First-principles data

We ran r2SCAN+rVV10 on tetrakis(dimethylamido)hafnium adsorbed on a full inhibitor layer of 1-hexene (bound by BuCHCH2 → C6H11* + ½ H2; 3.4 per nm²), less one molecule per cell, on clean W(110) surface (supercell area of 1.48 nm²) (remark: not checked against measurements) and found that its molecular adsorption energy (negative if bound) is -0.94 eV.

When MoF6 adsorbed on a full inhibitor layer of 3-hexyne (bound by hexyne → C6H9* + ½ H2; 3.3 per nm²) on clean Mo(110) surface (supercell area of 1.54 nm²) is calculated with optB88-vdW//r2SCAN+rVV10 (remark: not checked against measurements; it binds more strongly between the inhibitors; the adsorbed precursor is ionized, so this holds only at about one per cell), the molecular adsorption energy (negative if bound) is -1.42 eV.

When tris(acetylacetonato)iridium adsorbed on clean Ru(0001) surface (supercell area of 1.57 nm²) is calculated with RPBE//r2SCAN+rVV10 (remark: not checked against measurements; crowded by its periodic images; the adsorbed molecule has a nearly broken bond), the molecular adsorption energy (negative if bound) is 1.22 eV.

When (1,3-cyclohexadiene)(methylcyclopentadienyl)iridium adsorbed on a full inhibitor layer of (dimethylamino)trimethylsilane (bound by SiMe3(NMe2) + H* → SiC3H9* + C2H7N; 2.8 per nm²) on a-SiO2 with an OH site density of 4.1 sites/nm² (supercell area of 1.45 nm²) is calculated with rev-vdW-DF2//r2SCAN+rVV10 (remark: not checked against measurements; one patch of a glass that a learned potential made; the slab has a lower form), the molecular adsorption energy (negative if bound) is -0.53 eV.

We ran HSE06-D3(BJ)//r2SCAN+rVV10 on H2 adsorbed on a full inhibitor layer of aniline (bound by aniline + OH* → C6H6N* + H2O; 2.7 per nm²) on a-MoO3 surface (4.1 OH nm⁻²) representing the native oxide of molybdenum (supercell area of 1.46 nm²) (remark: r2SCAN+rVV10 missed its lab check on layers' densities and losses; one patch of a glass that a learned potential made) and found that its molecular adsorption energy (negative if bound) is -0.08 eV.

We ran r2SCAN+rVV10 on (1,3-cyclohexadiene)(p-cymene)ruthenium adsorbed on a full inhibitor layer of aniline (bound by aniline → C6H6N* + ½ H2; 4.5 per nm²), less one molecule per cell, on clean TiN(100) (supercell area of 1.78 nm²) (remark: not checked against measurements; its electronic state is in doubt) and found that its molecular adsorption energy (negative if bound) is -0.94 eV.

We ran optB88-vdW//r2SCAN+rVV10 on H2 adsorbed on amorphous WO3 with 4.1 OH/nm² (native-oxide model for W) after O-H* + MoOCl4 → O-MoOCl3* + HCl (supercell area of 1.46 nm²) (remark: not checked against measurements; one patch of a glass that a learned potential made; the precursor's own reaction is doubtful; the reference surface relaxed to a lower form) and found that its molecular adsorption energy (negative if bound) is -0.14 eV.

We ran optB88-vdW//r2SCAN+rVV10 on (cyclopentadienyl)tris(dimethylamido)hafnium adsorbed on clean amorphous HfO2 (supercell area of 1.19 nm²) (remark: not checked against measurements; crowded by its periodic images; one patch of a glass that a learned potential made) and found that its molecular adsorption energy (negative if bound) is -2.93 eV.

When HfCl4 adsorbed on a full inhibitor layer of 3-hexyne (bound by hexyne + H* → C6H11*; 2.8 per nm²), less one molecule per cell, on wurtzite CoO(0001) with 5.7 bridging OH per nm² (a model of cobalt's native oxide) (1.40 nm² cell) is calculated with HSE06-D3(BJ)//r2SCAN+rVV10 (remark: not checked against measurements; includes a rearrangement of the surface), the molecular adsorption energy (negative if bound) is -3.36 eV.

We ran r2SCAN+rVV10 on tetrakis(dimethylamido)hafnium adsorbed on a full inhibitor layer of pyridine (bound by pyridine → pyridine*; 1.9 per nm²), less one molecule per cell, on model ruthenium native oxide, disordered RuO2 on Ru(0001), OH density 3.8 per nm² (supercell area of 1.57 nm²) (remark: not checked against measurements; one patch of a glass that a learned potential made) and found that its molecular adsorption energy (negative if bound) is -2.05 eV.

We ran optB88-vdW//r2SCAN+rVV10 on dichlorobis(cyclopentadienyl)hafnium adsorbed on bare Co(0001) (0.84 nm² cell) (remark: not checked against measurements; crowded by its periodic images; the adsorbed molecule has a nearly broken bond) and found that its molecular adsorption energy (negative if bound) is -1.59 eV.

We ran optB88-vdW//r2SCAN+rVV10 on tricarbonyl(trimethylenemethane)ruthenium adsorbed on a full inhibitor layer of p-toluidine (bound by toluidine → C7H8N* + ½ H2; 4.0 per nm²) on clean Cu(111) surface (supercell area of 1.48 nm²) (remark: not checked against measurements) and found that its molecular adsorption energy (negative if bound) is -0.56 eV.

We ran optB88-vdW//r2SCAN+rVV10 on SiCl4 adsorbed on (2×1)-reconstructed Si0.5Ge0.5(100) with each dimer atom capped by one H (supercell area of 1.22 nm²) (remark: not checked against measurements; one random arrangement of the alloy) and found that its molecular adsorption energy (negative if bound) is -0.43 eV.

We ran r2SCAN+rVV10 on MoO2Cl2 adsorbed on a full inhibitor layer of bis(dimethylamino)dimethylsilane (bound by SiMe2(NMe2)2 → SiC4H12N* + C2H6N*; 1.3 per nm²), less one molecule per cell, on bare cubic TaN(100), distorted (supercell area of 1.54 nm²) (remark: not checked against measurements; its electronic state is in doubt; the ideal slab's distortion is peculiar to this cell) and found that its molecular adsorption energy (negative if bound) is -6.79 eV.

We ran optB88-vdW//r2SCAN+rVV10 on H2 adsorbed on a full inhibitor layer of ethanol (bound by EtOH → C2H5O* + H*; 5.1 per nm²) on bare C54-TiSi2(001) slab (supercell area of 1.57 nm²) (remark: r2SCAN+rVV10 missed its lab check on layers' densities and losses; the reference surface relaxed to a lower form; the slab has a lower form) and found that its molecular adsorption energy (negative if bound) is -0.06 eV.

We ran ωB97M-V//r2SCAN+rVV10 on Mo(CO)6 adsorbed on H–Si(110) (every top-layer Si singly H-terminated) (supercell area of 1.25 nm²) (remark: not checked against measurements) and found that its molecular adsorption energy (negative if bound) is -0.39 eV.

When HfCl4 adsorbed on β-Si3N4(0001) slab with surface densities of 6.0 nm⁻² for Cl and 6.0 nm⁻² for NH (supercell area of 1.50 nm²) is calculated with optB88-vdW//r2SCAN+rVV10 (remark: not checked against measurements), the molecular adsorption energy (negative if bound) is -0.44 eV.

When (1-ethyl-1,4-cyclohexadiene)(ethylbenzene)ruthenium adsorbed on a-Si2N2O with NH2, OH and NH surface densities of 1.7, 3.4 and 3.4 nm⁻² (supercell area of 1.18 nm²) is calculated with rev-vdW-DF2//r2SCAN+rVV10 (remark: not checked against measurements; one patch of a glass that a learned potential made; the slab has a lower form), the molecular adsorption energy (negative if bound) is -0.84 eV.

When MoO2Cl2 adsorbed on a full inhibitor layer of acetic acid (bound by AcOH + OH* → C2H3O2* + H2O; 5.4 per nm²) on a-Al2O3 with an OH site density of 7.2 sites/nm² (supercell area of 1.11 nm²) is calculated with rev-vdW-DF2//r2SCAN+rVV10 (remark: not checked against measurements; one patch of a glass that a learned potential made; the reference layer relaxed to a lower form; the slab has a lower form), the molecular adsorption energy (negative if bound) is -0.73 eV.

When bis(ethylbenzene)molybdenum adsorbed on a-InGaZnO4 with an OH site density of 6.9 sites/nm² (supercell area of 1.16 nm²) is calculated with optB88-vdW//r2SCAN+rVV10 (remark: not checked against measurements; an electron probably moves on adsorption; one patch of a glass that a learned potential made; the slab has a lower form), the molecular adsorption energy (negative if bound) is -1.60 eV.

When HfCl4 adsorbed on a full inhibitor layer of aniline (bound by aniline → aniline*; 1.3 per nm²), less one molecule per cell, on bare Ir(111) (1.59 nm² cell) is calculated with optB88-vdW//r2SCAN+rVV10 (remark: not checked against measurements; a better pose may have been missed), the molecular adsorption energy (negative if bound) is -2.03 eV.

We ran optB88-vdW//r2SCAN+rVV10 on H2 adsorbed on a full inhibitor layer of ethanol (bound by EtOH + OH* → C2H5O* + H2O; 4.7 per nm²) on a-Ta2O5 with an OH site density of 4.7 sites/nm² (supercell area of 1.27 nm²) (remark: r2SCAN+rVV10 missed its lab check on layers' densities and losses; one patch of a glass that a learned potential made; the slab has a lower form) and found that its molecular adsorption energy (negative if bound) is -0.12 eV.